{"formula": "NaLa2TlSeS3", "sg": "Pm", "xc": "PET-OMat-S (machine-learned potential)", "formation enthalpy [eV per atom]": -1.66}
{"formula": "Sn2ZnO3", "sg": "Pmn21", "xc": "r²SCAN", "formation enthalpy [eV per atom]": -1.31}
{"formula": "TlCuTiSe3", "sg": "P21/m", "xc": "GGA-PBEsol", "formation enthalpy [eV per atom]": -0.73}
{"formula": "cubic GeHfRu2", "sg": "#225", "xc": "BLYP", "remark": "doubtful: it includes the strain energy of another functional's geometry", "formation enthalpy [eV per atom]": -0.46}
{"formula": "Heusler HfPd2Sn", "sg": "Fm-3m", "xc": "r²SCAN+SOC", "remark": "doubtful: it includes the strain energy of another functional's geometry", "formation enthalpy [eV per atom]": -0.70}
{"formula": "Mg5Zn", "sg": "P4/mmm", "xc": "LDA", "remark": "doubtful: it includes the strain energy of another functional's geometry", "formation enthalpy [eV per atom]": -0.01}
{"formula": "tetragonal In6S12Se2Te", "sg": "#87", "xc": "PET-OMat-S (machine-learned potential)", "formation enthalpy [eV per atom]": -0.34}
{"formula": "tetragonal AsO8VY2", "sg": "#82", "xc": "HSE06", "formation enthalpy [eV per atom]": -2.85}
{"formula": "HfZr3W4Ag4", "sg": "I4mm", "xc": "HSE06", "remark": "doubtful: it includes the strain energy of another functional's geometry", "formation enthalpy [eV per atom]": 0.01}
{"formula": "monoclinic AlO3V", "sg": "#12", "xc": "AM05", "remark": "doubtful: it includes the strain energy of another functional's geometry", "formation enthalpy [eV per atom]": -2.63}
{"formula": "tetragonal Au2Mn2NNi4", "sg": "#139", "xc": "optB88-vdW", "remark": "not the ground state; doubtful: it includes the strain energy of another functional's geometry", "formation enthalpy [eV per atom]": -0.11}
{"formula": "Hg2GePbP4", "sg": "I-4", "xc": "rSCAN", "formation enthalpy [eV per atom]": 0.10}
{"formula": "monoclinic O16SeSr2TeV4", "sg": "#12", "xc": "GGA-PBEsol", "formation enthalpy [eV per atom]": -2.13}
{"formula": "hexagonal Cr6P4Zr", "sg": "#187", "xc": "SevenNet-l3i5 (machine-learned potential)", "formation enthalpy [eV per atom]": -0.63}
{"formula": "orthorhombic Ca2N3Nb", "sg": "#36", "xc": "GGA-PBEsol", "formation enthalpy [eV per atom]": -1.29}
{"formula": "trigonal BaO8TiV2", "sg": "#164", "xc": "GGA-PBEsol", "formation enthalpy [eV per atom]": -2.80}